AgAlO4Si [No. 161]; DFT (r2SCAN); electron occupation of the 2p subshell per oxygen atom: 5.2; normalized first moment of the occupied O 2p projected density of states about the VBM: -3.30 eV
CaTiAs [P4/nmm]; DFT (r2SCAN); DOS at EF: 0.13 per eV per atom